DFT results

compound  space group  case  method  remark  result
beta-Ga2O3  C2/m  Ca on Ga's site next to a vacancy of Ga, charge -1, spin 1/2, on the Ga site with 4 O at a mean 1.84 Å and the Ga site with 6 O at a mean 2.00 Å, about C1 symmetry, nucleus: Ca with 7 O at 2.16 to 2.83 Å, part of the defect, 2.37 Å from the atom with the most spin  HSE06 hybrid DFT  -  C_Q(⁴³Ca) -4.70 MHz; η_Q 0.53; spin density integrated over the atom's Voronoi cell 0.001 electrons; N_s↑ − N_s↓ in the atom's PAW sphere -0.001 electrons
antipolar Pbca HfO2 (001) slab in vacuum (6 cation layers)  -  indexed on a 10.0 × 5.2 × 5.0 Å cell, bare, doped with 2 N for O and 1 O vacancy per 52 Å² cell, dopants in the outermost cation layer  one-shot HSE06 on r2SCAN+rVV10 orbitals and geometries  not checked against measurements; the k-mesh can miss a band edge  ionisation energy at the face closer to the dopants 6.43 eV; ionization energy at the surface far from the dopants 7.49 eV; electron affinity (E_vac − E_C), near-dopant face 2.06 eV; electron affinity (EA) at the face farther from the dopants 3.13 eV; calculated bandgap energy (counting any surface states) 4.36 eV
gas-phase oxidative addition Mo(EtCp)2 + CH4 → MoH(EtCp)2(CH3)  -  -  PBE0-D3(BJ)//ωB97X-D3(BJ)  the same calculation in ωB97M-V missed its lab check on activation energies  enthalpy of activation at 298 K (triplet pathway, from separated reactants) 164.6 kJ/mol
Sc-substituted polar orthorhombic Hf0.5Zr0.5O2 with Sc on 12.5% of cation sites and 3.12% of the O sites vacant to compensate it  -  (001) film, 0% biaxial strain, Hf14Zr14Sc4O62 SQS cell, homogeneous polarization switching via the tetragonal phase  HSE06 on r2SCAN+rVV10 geometries  -  calculated bandgap energy (at the transition state) 5.48 eV
amorphous In-Ga-Zn oxide (In:Ga:Zn = 2:3:1)  -  O atom (neighbours Ga at 1.90 Å (which has 5 O), In at 2.16 Å (5 O), In at 2.17 Å (6 O); 3.92 Å from the defect) at an O vacancy (charge 0; the missing O was bonded to 1 In and 2 Ga; nearest metals Ga at 1.4 Å, Ga at 1.7 Å, In at 2.3 Å, Ga at 3.5 Å and Zn at 3.6 Å), 1 eV broadening, energy scale calibrated to ZnO's measured peak  r2SCAN with a full core hole  not checked against measurements; a learned potential made the glass  O K-edge σ_abs at peak 1 of 3 1.15 Mb; absolute height of the 2nd of 3 peaks in the oxygen K-edge absorption spectrum 0.75 Mb; peak absorption cross section σ_peak at the oxygen K edge (3rd peak out of 3) 0.51 Mb
wurtzite aluminum nitride  -  Y(Al)–Zn(Al) pair, charge 0, spin 1/2, about Cs symmetry, nucleus: Al with 4 N at 1.85 to 1.91 Å, 3.38 Å from the atom with the most spin, mean of 2 alike  HSE06 hybrid DFT  the isotropic part lacks core polarization  ²⁷Al Fermi contact coupling A_iso -3.07 MHz; ²⁷Al anisotropic hyperfine constant b (A∥ = a + 2b) 0.38 MHz
reaction Ru(chd)(CO)3* → Ru(chd)(CO)2* + CO* on Ru/Si-terminated CsCl-type RuSi(110)  -  chd: 1,3-cyclohexadiene  RPBE//rev-vdW-DF2  -  energy of the activated complex relative to the reactant in the gas phase 0.50 eV
amorphous Ga-Zn oxide (Ga:Zn = 5:1)  -  O atom (bonded to 2 Ga and 1 Zn; 2.41 Å from the defect) at an O vacancy (charge 0; the missing O was bonded to 2 Ga and 1 Zn; nearest metals Ga at 1.4 Å, Ga at 1.6 Å, Zn at 2.3 Å, Ga at 2.8 Å and Ga at 3.2 Å)  HSE06 on r2SCAN geometries  such values missed their lab check; a learned potential made the glass  ¹⁷O QCC (C_Q) 5.98 MHz
Ru(0001)-p(2×2)-O (θ = 1/4, hcp sites)  -  C atom (bonded to 3 H and C) of intact adsorbed HNEtMe, surface coverage 0.99 nm⁻²  RPBE ΔSCF on r2SCAN+rVV10 geometries  not checked against measurements; the hole is probably overscreened in this small cell  core-level C 1s binding-energy shift (relative to C bonded to 3 H and C in gaseous HNEtMe, after adding the adsorbate-free surface's work function) -0.15 eV
single N atom adsorbed on Rh(100)  -  -  r2SCAN+rVV10  this method missed its lab check on barriers; the program warned about an electronic state  E_a for hopping along the fast-diffusion direction 0.608 eV
the reaction Ru(chd)(CO)3* → Ru(cyclo[CH2CHCHCHCHCH])(CO)3* + H* on Al/Ru-terminated RuAl(110)  -  chd: 1,3-cyclohexadiene  rev-vdW-DF2  this method puts whole depositions too far uphill; a ligand is bound by another atom than usual  reaction energy for separately adsorbed reactants and products -0.35 eV
the aqueous cleavage of the Si-O bond of Si(OH)3-OSi(OH)3 (a cluster model of SiO2) by H3PO4  -  4 further explicit waters, etchant at 1 mol/L, associative path  r2SCAN-D4/SMD//B3LYP-D4  this method missed its lab check  activation free energy at 25 °C (largest rise from the reactants or any earlier minimum) 60.4 kJ/mol; decadic logarithm of the Eyring–Polanyi rate per bond in s⁻¹ at 25 °C with etchant at 1 mol dm⁻³ 2.2
GaAs(100)-(2×2), ending in As-S pairs  -  recoil ejection of Ga from the surface, Ga launched straight out along the surface normal, 3×Ga-As + 1×Ga-S bonds, 1.50 Å under the highest atom, A = 1.28 nm², T = 0 K  RPBE on r2SCAN geometries  not checked against measurements  energy to remove a neutral Ga atom to infinity without relaxation 5.38 eV
β-Si3N4(0001) with respective NH2 and NH surface densities of 6.0 and 6.0 nm⁻²  -  reaction B-N-H* + AlCl3 → B-N-AlCl2* + HCl (next cycle's ligand exchange; following N-H* + BCl3 → N-BCl2* + HCl and then N-BCl2* + NH3 → N-BCl(NH2)* + HCl and then N-BCl(NH2)* + NH3 → N-B(NH2)2* + HCl; the grafted B is bonded to one NH of the surface), calculated in a cell of 1.50 square nanometers  transition-state theory on HSE06-D3(BJ)//r2SCAN+rVV10  r2SCAN+rVV10 missed its lab check on barriers; the products lie above the transition state  log10 k for the surface reaction of the adsorbed reactant (k in s⁻¹, 100 °C) 3.8; log10 k for the surface reaction of the adsorbed reactant (k in s⁻¹, 200 °C) 5.7; log10 k for the surface reaction of the adsorbed reactant (k in s⁻¹, 300 °C) 7.0; log10 k for the surface reaction of the adsorbed reactant (k in s⁻¹, 400 °C) 7.9
indium phosphide  F-43m  Si substituting for In at an undissociated screw dislocation, Burgers vector 1/2⟨110⟩, line along ⟨110⟩, core structure: glide set, reconstructed with a double period, one defect per 16.7 Å of line  r2SCAN meta-GGA  -  nearest-neighbor distance of Si at the dislocation core, charge state +1 2.28 Å; Löwdin atomic charge of Si at the dislocation core (defect charge state +1) 0.48 e; separation between the most favourable binding site and the centre of the dislocation core in charge state +1 4.9 Å; percentage excess in Voronoi volume, in the pristine core, at its preferred site in charge state +1 -2.7 %
amorphous InGaZnO4 quenched at 3 K/ps  -  O atom (bonded to 1 In, 1 Ga and 1 Zn at 1.88 to 2.05 Å), defect-free, melt-quenched sample 6  HSE06 on r2SCAN geometries  such values missed their lab check; a learned potential made the glass  ¹⁷O QCC (C_Q) 6.16 MHz
PtAl2  Fm-3m  interstitial Br, most stable site, Br takes a site of Pt and pushes that atom out, Br next to 8 Al and 1 Pt, host Pt displaced off the lattice sites  r2SCAN meta-GGA  -  Br LVM energy (lowest of 3 modes, fixed host) 11 meV; second-lowest of the three local vibrational mode energies of Br (host atoms fixed) 11 meV; highest Br vibrational frequency ħω in the rigid-lattice approximation 16 meV
aqueous-phase conversion of [Fe(H2O)6]³⁺ to [Fe(C6H9N3O2)(OH)(H2O)3]²⁺ by uptake of C6H8N3O2⁻ and loss of 2 H2O  -  ligand, in any protonation state: L-histidinate  LC-ωPBE-D3(BJ)/SMD//B3LYP-D4 with no outer waters  the same calculation in ωB97M-V/SMD missed its lab check; the method's mean absolute error on like measurements is 10.4 log units  decadic logarithm of the complexation constant at 25 °C 33.4
4H-silicon carbide  -  Si(C)–O(i) pair, 4H polytype, charge -1, spin 1/2, on the hexagonal site of C, about Cs symmetry, nucleus: C with 4 Si at 1.88 to 1.89 Å, 3.22 Å from the atom with the most spin  HSE06 hybrid DFT  this charge is never the stable one  isotropic ¹³C hyperfine coupling constant 30.7 MHz; b(¹³C) (where A∥ = a + 2b) 4.19 MHz; spin density integrated over the atom's Voronoi cell 0.047 electrons; N_s↑ − N_s↓ in the atom's PAW sphere 0.005 electrons; net p-electron spin within the atom's projector augmented-wave sphere 0.021 electrons
Au  Fm-3m  Fe on Au's site at the top of the slip by 1/6[11-2] on (111)  r2SCAN meta-GGA  -  μ(Fe) at the nearest site to the fault plane 3.30 Bohr magnetons; magnetic moment of the iron atom at a site remote from the fault plane 3.28 Bohr magnetons
CF3C(O)2CHC(CF3)O* → hfac* + O* reaction on the (100) facet of Ir  -  hfac: hexafluoroacetylacetonate  harmonic transition-state theory on optB88-vdW//rev-vdW-DF2  the same calculation in rev-vdW-DF2 missed its lab check on barriers  log10 of the forward rate coefficient in s⁻¹ at 200 °C 9.5; log10 of the forward rate coefficient in s⁻¹ at 300 °C 10.0; log10 of the forward rate coefficient in s⁻¹ at 400 °C 10.4; log10(k_rev/s⁻¹) at 300 °C, per site at unit coverages 3.7
Na adatom on clean anatase-TiO2(101), single-adatom limit  -  -  transition-state theory on rev-vdW-DF2 with r2SCAN+rVV10's prefactor  the same calculation in r2SCAN+rVV10 missed its lab check on barriers  Γ_hop per path in the easiest direction at 25 °C 5200 s⁻¹; Γ_hop per path in the easiest direction at 100 °C 310000 s⁻¹; Γ_hop per path in the easiest direction at 250 °C 3.4e+07 s⁻¹; Γ_hop per path in the easiest direction at 400 °C 4.5e+08 s⁻¹
ferroelectric Pca2_1 Hf0.5Zr0.5O2(001) film sandwiched between O-terminated IrO2(100) electrodes under short-circuit conditions  -  8 cation planes thick, ordered alloy, rutile IrO2 strained to fit the film, abrupt single-domain model, polarization counted from cubic fluorite, with 1 O added for each outermost cation at its top interface, polarized toward the top interface, at the interface that the polarization points toward  r2SCAN+rVV10  not checked against measurements; the film reconstructed here  areal density of contacts between hafnium in the film and iridium in the electrode 5.0 per nm²; smallest interatomic separation between film-side Hf and electrode-side Ir 3.34 Å; average Hf(film)–Ir(electrode) bond length 3.50 Å
diamond (carbon)  -  Mg(C)–Sn(C) pair, lowest-energy configuration for each charge state  r2SCAN meta-GGA  -  ε(0/1-) − E_v 4.12 eV; pressure coefficient of ε(0/-1) − E_V 10 meV/GPa; shift per unit pressure of the (0/-1) trap depth measured from the conduction band edge, E_C − E_T -5 meV/GPa